DFT results

| crystal | symmetry | system | method | remark | result |
|---|---|---|---|---|---|
| amorphous In-Ga-Zn oxide (In:Ga:Zn = 2:3:1) | - | O atom (bonded to 3 In and 1 Ga; 2.34 Å from the defect) at an O vacancy (charge 0; the missing O was bonded to 2 In and 1 Ga; nearest metals Ga at 1.5 Å, In at 2.4 Å, In at 2.5 Å, Zn at 2.9 Å and Ga at 2.9 Å) | HSE06 on r2SCAN geometries | such values missed their lab check; a learned potential made the glass | ¹⁷O quadrupole coupling constant (C_Q) -3.62 MHz |
| isolated Cu adatom on Al(111) whose top layer contains Ti at a fraction of 1/4 | - | - | r2SCAN+rVV10 | the adatom is metastable, as it's lower once it enters or rearranges the surface; the added element's arrangement is assumed | nearest-neighbour distance to Ti at the preferred adsorption site 2.45 Å; adatom height at the lowest-energy site, relative to the outermost atom of the clean surface 1.68 Å; adatom local spin magnetic moment, magnitude, by Hirshfeld analysis at the energetically most favorable site 0.00 Bohr magnetons |
| non-crystalline In–Ga–Zn oxide with [In]:[Ga]:[Zn] = 1:3:2 | - | O atom (bonded to 2 Ga and 1 Zn; 3.00 Å from the defect) at an O vacancy with one H 2.6 Å away (charge -1; as H on metal; the missing O was bonded to 1 Ga and 3 Zn; the metals nearest to the vacant site are Ga at 1.5 Å, Zn at 1.7 Å, Zn at 1.8 Å, Zn at 3.0 Å and Ga at 3.3 Å) | r2SCAN meta-GGA | not checked against measurements; a learned potential made the glass; metals trap two of the electrons, and in HSE06 such forms are almost never as stable as charge +1; without the cell's charged background, about 0.2 eV higher per unit of positive charge; with the core hole its sign may differ | initial-state O 1s core-level binding energy shift relative to the O average in the defect-free film -0.50 eV; initial-state chemical shift of the O 1s XPS binding energy from the same atom's defect-free value 0.10 eV |
| zinc-blende Si0.5Ge0.5 | - | Co atom occupying a Si lattice site (CoSi), an ordered alloy, charge -2, spin 3/2, about Td symmetry, nucleus: Ge with 1 Co at 2.36 Å and 3 Si at 2.39 Å, 2.36 Å from the atom with the most spin, mean of 4 alike | r2SCAN on HSE06 geometries | the isotropic part lacks core polarization | isotropic component of the germanium-73 hyperfine tensor -9.23 MHz; ⁷³Ge anisotropic hf coupling A_aniso (A∥ = A_iso + 2A_aniso) -0.63 MHz |
| gallium zinc oxide (amorphous, 1 Ga per 2 Zn) | - | Zn atom (bonded to 4 O at 1.95 to 2.12 Å), defect-free, quenched sample 4 | LAK on r2SCAN geometries | such values missed their lab check; a learned potential made the glass | C_Q(⁶⁷Zn) 30.9 MHz |
| non-crystalline In–Ga–Zn oxide with [In]:[Ga]:[Zn] = 5:1:6 | - | In atom (bonded to 5 O at 2.08 to 2.34 Å), defect-free, quenched sample 7 | LAK on r2SCAN geometries | such values missed their lab check, which had only other elements; a learned potential made the glass | quadrupole coupling constant C_Q of ¹¹⁵In 243 MHz |
| Co substituting for Si at the Σ9 (221)[1-10] symmetric tilt grain boundary of fluorite CoSi2 | - | 0.79 solute atoms per nm² | DFT-LDA | a lower, rearranged form isn't counted; the functionals differ on the solute's moment | magnetic moment of the Co solute 0.00 Bohr magnetons |
| PtSSe (Se-Pt-S from the bottom) on SnS2 bilayer as its top layer slides from the AbC AcB into the AbC BaC stacking | - | sites lettered from the bottom, anions in capitals, strained to a common lattice | DFT-LDA | not checked against measurements; the LDA lacks long-range dispersion | binding energy between the layers in the AbC AcB stacking 11.97 meV/Å^2 |
| non-crystalline In–Ga–Zn oxide with [In]:[Ga]:[Zn] = 2:1:2 | - | O atom (bonded to 2 In, 1 Ga and 1 Zn; 3.31 Å from the defect) at interstitial H (charge -1; as a hydroxyl; nearest metals Zn at 2.4 Å, Zn at 2.5 Å, In at 2.7 Å, In at 2.9 Å and In at 3.0 Å) | r2SCAN meta-GGA | not checked against measurements; a learned potential made the glass; it may ionize in a larger cell; metals trap two of the electrons, and in HSE06 such forms are almost never as stable as charge +1; includes a lasting rearrangement of the glass; without the cell's charged background, about 0.2 eV higher per unit of positive charge; with the core hole its sign may differ | initial-state O 1s core-level binding energy shift relative to the O average in the defect-free film -0.03 eV; initial-state chemical shift of the O 1s XPS binding energy from the same atom's defect-free value -0.05 eV |
| α-quartz SiO2 | P3221 | B on Si's site next to Sn on Si's site, in its lowest form at each charge | DD-r2SCAN | not checked against measurements | defect relaxation volume in charge state -1 at EF = E_VBM -1.2 Å3; relaxation volume in charge state -1 with the Fermi level at the conduction band minimum -21.9 Å3; gradient of formation energy against tensile biaxial strain, (001) plane, charge -1, p-type limit (EF at VBM) -10 meV/%; lowest slope of formation energy vs. tensile strain among defect orientations, uniaxial stress along [100], charge -1, Fermi level at the valence band maximum -34 meV/%; upper limit over orientations of the formation energy vs. tensile strain slope, uniaxial stress along [100], charge -1, Fermi energy at the valence band edge 42 meV/% |
| O interstitial near the o-HfO2(100)/a-SiO2 interface | - | 1.2 Å into the amorphous SiO2 from interface 1, bonded to 2 O at charge +2, bonded to 1 Hf + 1 Si at charge -2 | r2SCAN meta-GGA | one site in one model; shallow levels aren't counted; includes a wider rearrangement of the stack; the defect moves or rebonds away from this site; its depth differs with its charge | stable charge state with the Fermi level at the VBM of orthorhombic HfO2 1 e; favored charge state at EF = EC of orthorhombic HfO2 -2 e |
| Co2Si | Pnma | anti-site disordering, long-range order parameter 0.91, where 1 is ordered and 0 random, begun with parallel moments, atoms at rest, averaged over directions, two spin channels in parallel | LDA + Kubo-Greenwood on PBEsol geometries | not checked against measurements; may be somewhat high, as the method gives the perfect crystal a resistivity too; spin mixing could raise it; unreliable and perhaps mostly an artifact, as the method gives even the perfect crystal a sizable resistivity; the host has few or slow carriers, so it may be off severalfold; any ferromagnetism of this host is weak, and may not be real | electrical resistivity in the T → 0 limit 133 μΩ cm |
| α-Al2O3 | R-3c | interstitial Pt, net spin 1 μB at charge -1 and 0 μB at charge -2, in a metastable form at charge -2 | DD-r2SCAN | one charge is never the lowest (negative U); such barriers missed their lab check, and real ones can be far lower | classical electron capture barrier at charge -1 from the configuration coordinate diagram 0.56 eV; Marcus electron-capture barrier, q = -1 0.29 eV |
| N_O point defect close to the interface of amorphous SiO2 on amorphous InGaZnO4 | - | 3.0 Å into the amorphous InGaZnO4 from interface 1 | TASK | one site in one model; a metastable level in HSE06; includes a wider rearrangement of the stack; its depth differs with its charge; the same calculation in HSE06 missed its lab check | thermodynamic charge-state transition energy (+1/0) measured from the valence band top of amorphous InGaZnO4 1.26 eV |
| H3O⁺-promoted hydrolysis of the Si–N bond of the Si3N4 model cluster SiF3-NHSiF3 in water | - | 3 further explicit waters, etchant at 1 mol/L, associative path | r2SCAN-D4/SMD//B3LYP-D4 | this method missed its lab check; probably too high, as the hydronium must stay beside the bond | G_rel of the reactant complex (RC) at 25 °C, with the infinitely separated reactants set to zero 29.3 kJ mol⁻¹; Gibbs free energy change at 25 °C from the separated reactants to transition state 1 (Si-O bond-forming step) 41.6 kJ mol⁻¹; Gibbs free energy at 25 °C of adduct intermediate Int1 referenced to the infinitely separated reactants 29.4 kJ mol⁻¹; second-intermediate free energy referenced to the free reactants (adduct, 25 °C) 32.9 kJ mol⁻¹; relative Gibbs energy of the third transition state (hydrogen transfer, 25 °C, separated reactants = 0) 35.7 kJ mol⁻¹; Gibbs energy ΔG at 25 °C of the third intermediate (an adduct) referenced to infinitely separated reactants 16.6 kJ mol⁻¹ |
| bixbyite O3Y2 | - | F–F defect pair (FO–FO), charge -1, spin 1/2, about C1 symmetry | HSE06 hybrid DFT | - | combined contribution of all fluorine atoms to the net spin magnetisation 0.00 electrons; combined contribution of all oxygen atoms to the net spin magnetisation 0.35 electrons; combined contribution of all yttrium atoms to the net spin magnetisation 0.65 electrons |
| hydroxylated wurtzite-phase ZnO(10-10) carrying 3.0 terminal and 3.0 bridging OH with 3.0 co-adsorbed H2O per nm² | - | C atom (in C9H24HfN3; bonded to 2 H, N and C; one of 3 alike) of the adsorbed product of the step O-H* + Hf(NEtMe)4 → O-Hf(NEtMe)3* + HNEtMe, coverage 0.75 per nm² | r2SCAN+rVV10 | the product may have lower forms | C-H bond distance 1.10 Å; C-N bond distance 1.45 Å; d(C–C) 1.52 Å; vertical position with respect to the top non-H surface atom prior to adsorption 2.8 Å |
| a 6-atom Sn cluster on bare GaAs(110) | - | lowest form found, unreacted with the surface | DFT (PBEsol) | the same calculation in r2SCAN+rVV10 missed its lab check; the program warned about an electronic state; the flat form isn't level | average binding energy per atom of the supported cluster, free-atom reference (positive = bound) 3.34 eV |
| cubic BN (F-43m) with C on 3.12% of the N sites (2.7×10²¹ cm⁻³) | - | periodic array of neutral dopants, at the undoped r2SCAN lattice, site symmetry -43m, no spin-orbit coupling | r2SCAN meta-GGA | the same calculation in HSE06 missed its lab check; another form is close in energy, and other methods may prefer it | calculated hole-induced band gap change in the pristine host (jellium model, equal carrier density) 0.053 eV; optical mass m_opt with the acceptors replaced by host atoms and jellium at the same hole count 0.729 m0; unscreened Drude plasma frequency of the pure host with equivalent jellium-compensated hole doping 2.24 eV |
| Rh_Si in TiSi(210) (Si/Ti-terminated, site depth 3.4 Å) | - | axes b < c < a | RPBE on rescaled rev-vdW-DF2 geometries | the same calculation in rev-vdW-DF2 missed its lab check on pure metals | substitution energy of Rh for Si relative to bulk Rh and bulk Si 0.77 eV; impurity segregation energy, E(this site) − E(same site type 5.0 Å deep) -0.08 eV |
| HfO2 | Pca21 | F on O's site next to Zr on Hf's site, charge 0, spin 1/2, on the O site with 3 Hf at a mean 2.10 Å, about C1 symmetry, nucleus: Zr with 6 O at 2.10 to 2.38 Å and 1 F at 2.21 Å, part of the defect and with the most spin | PBEsol on HSE06 geometries | hardly checked against measurements for such a metal; much of the isotropic part may be the PAW potential's error; the isotropic part is numerically unsure by about 3 MHz; the electron may be partly the host's own; the orbital term is left out, and may be large; the isotropic part lacks core polarization | isotropic ⁹¹Zr HFCC 57.0 MHz |
| Cl at the Σ5 (001) twist grain boundary in fcc Ir | - | 1.35 solute atoms per nm² | RPBE | the same calculation in r2SCAN missed its lab check | E_seg at the most stable site (reference: most stable site in bulk Ir, negative = bound) -1.84 eV |
| β-Si3N4(0001) with 6.0 F and 6.0 NH per nm² | - | etch step (*N)2SiF2 + CF4(g) → (*N)SiF3 + *N(CF3) (CF4 breaking the Si-N back bond; once the site has reacted with 1 HF; the site also has a dative bond to *NH2), 1.50 nm² cell | HSE06-D3(BJ)//r2SCAN+rVV10 | one edge is a state of the slab's back | calculated electronic gap of the starting thin slab model, counting surface states 5.00 eV; vacuum-aligned HOMO level of the starting slab -7.13 eV; E_LUMO (slab, before reaction, vs. vacuum) -2.13 eV; calculated band gap of the thin slab at the transition state, including surface states 1.55 eV; calculated energy gap Eg of the thin slab with its surface states after reaction, before product desorption 4.96 eV |
| polar o-phase (Pca21) Hf0.5Zr0.5O2 (001) film with 6 layers of metal ions and vacuum on both sides | - | polar axis c, Hf and Zr in alternate planes, 1×2 cell, with 2 × (OH⁻ added on the positive face and H⁺ added on the negative face), doped with 1 N for O and 1 F for O per 53 Å² cell, dopants in the outermost cation layer at the polarization's negative face | r2SCAN+rVV10 | not checked against measurements; sensitive to the arrangement of H | vacuum-level step change ΔΔE_vac (doped minus undoped, positive minus negative side of the polarisation) -0.84 eV |
| Ta2C | P-3m1 | interstitial O, most stable site, O next to 4 Ta | r2SCAN meta-GGA | - | energy quantum of the softest of the three localised oxygen vibrations with the host held fixed 78 meV; ħω_2 of O in the frozen host (ω1 ≤ ω2 ≤ ω3) 78 meV; highest of the three localised-mode energies of oxygen (frozen host) 92 meV |
| Au | Fm-3m | He in an interstitial site at the intrinsic (111) stacking fault, relative to its lowest site in the bulk | r2SCAN (VASP) | not checked against measurements | E_seg (0.0 Å from the fault midplane, coordinated by 6 Au) -0.091 eV; E_seg (0.3 Å from the fault midplane, coordinated by 4 Au) -0.142 eV; E_seg (1.5 Å from the fault midplane, coordinated by 3 Au) -0.130 eV; E_seg (4.5 Å from the fault midplane, coordinated by 6 Au) -0.024 eV; E_seg (12.3 Å from the fault midplane, coordinated by 4 Au) 0.023 eV |
| fragmentation of surface-bound Ti(cyclo[CCHCHCHCH]) into Ti and cyclo[CCHCHCHCH] adsorbates on the (0001) face of Ti5Si3 (Si/Ti-terminated) | - | - | optB88-vdW//rev-vdW-DF2 | the same calculation in rev-vdW-DF2 missed its lab check; the program warned about an electronic state; the saddle has no imaginary mode on a rigid slab | activation barrier relative to the adsorbed reactant 0.74 eV |
| O vacancy with added NH near the interface of amorphous HfO2 on amorphous Al2O3 | - | 0.1 Å into the amorphous Al2O3 from interface 1 | HSE06 hybrid DFT | one site in one model; the passivant doesn't stay bonded at the defect | net magnetic moment (spin only) in charge state +6 0.00 Bohr magnetons |
| diffusion of the pair of substitutional Ge and a vacancy on Al sites along the Σ5 (310)[001] symmetric tilt grain boundary in CsCl-type IrAl | - | - | r2SCAN meta-GGA | not checked against measurements | barrier height for diffusive migration along [001] 1.28 eV; barrier height for diffusive migration along [1-30] 3.96 eV; excess migration barrier over bulk for the easiest direction -1.33 eV; migration barrier in the easiest direction minus the bulk's, plus the segregation energy -1.90 eV |
| non-crystalline In–Ga–Zn oxide with [In]:[Ga]:[Zn] = 3:2:1 | - | Ga atom (bonded to 5 O; 3.84 Å from the defect) at interstitial H (charge -1; as H on metal; nearest metals In at 1.8 Å, Ga at 2.0 Å, Zn at 2.0 Å, Ga at 2.8 Å and Ga at 3.1 Å) | r2SCAN meta-GGA | not checked against measurements; a learned potential made the glass; usually not the lowest form at this charge; without the cell's charged background, about 0.2 eV higher per unit of positive charge; with the core hole its sign may differ | initial-state Ga 1s core-level binding energy shift relative to the Ga average in the defect-free film 0.07 eV; initial-state chemical shift of the Ga 1s XPS binding energy from the same atom's defect-free value 0.08 eV |
| non-crystalline In–Ga–Zn oxide with [In]:[Ga]:[Zn] = 1:3:6 | - | O atom (of a hydroxyl; neighbours Ga at 2.00 Å (which has 5 O), Zn at 2.10 Å (4 O), Zn at 2.15 Å (3 O); H at 0.987 Å; 0.99 Å from the defect) at interstitial H (charge -1; as a hydroxyl; nearest metals Zn at 2.6 Å, Zn at 2.6 Å, Zn at 2.6 Å, Ga at 2.6 Å and Zn at 2.8 Å) | LAK ΔSCF on r2SCAN geometries | a learned potential made the glass; it may ionize in a larger cell; metals trap two of the electrons, and in HSE06 such forms are almost never as stable as charge +1; includes a lasting rearrangement of the glass; without the cell's charged background, about 0.2 eV higher per unit of positive charge | O 1s XPS binding energy shift vs. the mean over O atoms in the defect-free film 0.90 eV |
| wurtzite GaN | P63mc | Li–Ge defect pair (LiGa–GeGa), net spin 2 μB at charge +1 and 1 μB at charge 0 | HISS | - | mass-weighted displacement ΔQ between charge states +1 and 0 1.96 amu^½ Å; max. atomic displacement, +1/0 0.27 Å |